Simulation summary

According to G0W0@ωB97X-D3(BJ)//ωB97X-D3(BJ), gaseous LaCp3 (name: tris(cyclopentadienyl)lanthanum) (remark: not checked against measurements) has an EB of occupied level 13 (numbered from the HOMO, degenerate levels grouped) of 26.5 eV and an EB of occupied level 14 (numbered from the HOMO, degenerate levels grouped) of 27.0 eV.
According to G0W0@ωB97X-D3(BJ)//ωB97X-D3(BJ), gaseous Ir(Me-amd)(C2H4)2 (name: (N,N'-dimethylacetamidinato)bis(ethylene)iridium) (remark: not checked against measurements) has an EB of occupied level 13 (numbered from the HOMO, degenerate levels grouped) of 14.3 eV, an EB of occupied level 14 (numbered from the HOMO, degenerate levels grouped) of 14.6 eV, an EB of occupied level 15 (numbered from the HOMO, degenerate levels grouped) of 14.8 eV, an EB of occupied level 16 (numbered from the HOMO, degenerate levels grouped) of 15.8 eV, an EB of occupied level 17 (numbered from the HOMO, degenerate levels grouped) of 16.4 eV and an EB of occupied level 18 (numbered from the HOMO, degenerate levels grouped) of 17.4 eV.
According to G0W0@ωB97X-D3(BJ)//ωB97X-D3(BJ), gaseous RhI(CO)3 (name: tricarbonyliodorhodium) (remark: not checked against measurements) has an EB of occupied level 13 (numbered from the HOMO, degenerate levels grouped) of 20.0 eV, an EB of occupied level 14 (numbered from the HOMO, degenerate levels grouped) of 20.4 eV and an EB of occupied level 15 (numbered from the HOMO, degenerate levels grouped) of 36.0 eV.
At the G0W0@ωB97X-D3(BJ)//ωB97X-D3(BJ) level, gaseous NEt (name: ethylnitrene) (remark: not checked against measurements) shows an EB of occupied level 13 (numbered from the HOMO, degenerate levels grouped) of 23.0 eV, an EB of occupied level 14 (numbered from the HOMO, degenerate levels grouped) of 23.8 eV, an EB of occupied level 15 (numbered from the HOMO, degenerate levels grouped) of 26.6 eV and an EB of occupied level 16 (numbered from the HOMO, degenerate levels grouped) of 28.1 eV.
According to G0W0@ωB97X-D3(BJ)//ωB97X-D3(BJ), gaseous Si(nPr)(OMe)2 (name: dimethoxo(propyl)silicon) (remark: not checked against measurements) has an EB of occupied level 13 (numbered from the HOMO, degenerate levels grouped) of 14.7 eV, an EB of occupied level 14 (numbered from the HOMO, degenerate levels grouped) of 15.1 eV, an EB of occupied level 15 (numbered from the HOMO, degenerate levels grouped) of 15.4 eV, an EB of occupied level 16 (numbered from the HOMO, degenerate levels grouped) of 15.8 eV, an EB of occupied level 17 (numbered from the HOMO, degenerate levels grouped) of 16.4 eV and an EB of occupied level 18 (numbered from the HOMO, degenerate levels grouped) of 17.6 eV.
According to G0W0@ωB97X-D3(BJ)//ωB97X-D3(BJ), gaseous PCl2(hmds) (name: (bis(trimethylsilyl)amino)dichlorophosphine) has an EB of occupied level 13 (numbered from the HOMO, degenerate levels grouped) of 14.7 eV, an EB of occupied level 14 (numbered from the HOMO, degenerate levels grouped) of 14.9 eV, an EB of occupied level 15 (numbered from the HOMO, degenerate levels grouped) of 15.3 eV, an EB of occupied level 16 (numbered from the HOMO, degenerate levels grouped) of 15.7 eV, an EB of occupied level 17 (numbered from the HOMO, degenerate levels grouped) of 16.9 eV and an EB of occupied level 18 (numbered from the HOMO, degenerate levels grouped) of 18.8 eV.
At the G0W0@ωB97X-D3(BJ)//ωB97X-D3(BJ) level, gaseous Pd(O2CH) (name: (formato)palladium) (remark: not checked against measurements) shows an EB of occupied level 13 (numbered from the HOMO, degenerate levels grouped) of 14.9 eV, an EB of occupied level 14 (numbered from the HOMO, degenerate levels grouped) of 15.7 eV, an EB of occupied level 15 (numbered from the HOMO, degenerate levels grouped) of 16.5 eV, an EB of occupied level 16 (numbered from the HOMO, degenerate levels grouped) of 19.7 eV, an EB of occupied level 17 (numbered from the HOMO, degenerate levels grouped) of 30.0 eV and an EB of occupied level 18 (numbered from the HOMO, degenerate levels grouped) of 32.9 eV.
According to G0W0@ωB97X-D3(BJ)//ωB97X-D3(BJ), gaseous Mo(NtBu)2(NMe2) (name: bis(tert-butylimido)(dimethylamido)molybdenum) (remark: not checked against measurements) has an EB of occupied level 13 (numbered from the HOMO, degenerate levels grouped) of 13.7 eV, an EB of occupied level 14 (numbered from the HOMO, degenerate levels grouped) of 15.0 eV, an EB of occupied level 15 (numbered from the HOMO, degenerate levels grouped) of 15.3 eV, an EB of occupied level 16 (numbered from the HOMO, degenerate levels grouped) of 15.4 eV, an EB of occupied level 17 (numbered from the HOMO, degenerate levels grouped) of 15.8 eV and an EB of occupied level 18 (numbered from the HOMO, degenerate levels grouped) of 17.4 eV.
At the G0W0@ωB97X-D3(BJ)//ωB97X-D3(BJ) level, gaseous Ir(hfac)(CO)2 (name: dicarbonyl(hexafluoroacetylacetonato)iridium) (remark: not checked against measurements) shows an EB of occupied level 13 (numbered from the HOMO, degenerate levels grouped) of 16.2 eV, an EB of occupied level 14 (numbered from the HOMO, degenerate levels grouped) of 16.3 eV, an EB of occupied level 15 (numbered from the HOMO, degenerate levels grouped) of 16.4 eV, an EB of occupied level 16 (numbered from the HOMO, degenerate levels grouped) of 16.4 eV, an EB of occupied level 17 (numbered from the HOMO, degenerate levels grouped) of 16.8 eV and an EB of occupied level 18 (numbered from the HOMO, degenerate levels grouped) of 16.9 eV.
At the G0W0@ωB97X-D3(BJ)//ωB97X-D3(BJ) level, gaseous ZrCl3(NC4H8) (name: trichloro(pyrrolidino)zirconium) (remark: not checked against measurements) shows an EB of occupied level 13 (numbered from the HOMO, degenerate levels grouped) of 14.7 eV, an EB of occupied level 14 (numbered from the HOMO, degenerate levels grouped) of 15.6 eV, an EB of occupied level 15 (numbered from the HOMO, degenerate levels grouped) of 16.6 eV, an EB of occupied level 16 (numbered from the HOMO, degenerate levels grouped) of 17.3 eV, an EB of occupied level 17 (numbered from the HOMO, degenerate levels grouped) of 19.8 eV and an EB of occupied level 18 (numbered from the HOMO, degenerate levels grouped) of 24.1 eV.
At the G0W0@ωB97X-D3(BJ)//ωB97X-D3(BJ) level, gaseous SF2Br (name: bromodifluorosulfur) (remark: not checked against measurements) shows an EB of occupied level 13 (numbered from the HOMO, degenerate levels grouped) of 22.5 eV, an EB of occupied level 14 (numbered from the HOMO, degenerate levels grouped) of 23.3 eV, an EB of occupied level 15 (numbered from the HOMO, degenerate levels grouped) of 26.7 eV, an EB of occupied level 16 (numbered from the HOMO, degenerate levels grouped) of 36.8 eV and an EB of occupied level 17 (numbered from the HOMO, degenerate levels grouped) of 37.3 eV.
At the G0W0@ωB97X-D3(BJ)//ωB97X-D3(BJ) level, gaseous Ir(hfac)(cod) (name: (1,5-cyclooctadiene)(hexafluoroacetylacetonato)iridium) (remark: not checked against measurements) shows an EB of occupied level 13 (numbered from the HOMO, degenerate levels grouped) of 14.1 eV, an EB of occupied level 14 (numbered from the HOMO, degenerate levels grouped) of 14.2 eV, an EB of occupied level 15 (numbered from the HOMO, degenerate levels grouped) of 14.8 eV, an EB of occupied level 16 (numbered from the HOMO, degenerate levels grouped) of 14.9 eV, an EB of occupied level 17 (numbered from the HOMO, degenerate levels grouped) of 15.3 eV and an EB of occupied level 18 (numbered from the HOMO, degenerate levels grouped) of 15.3 eV.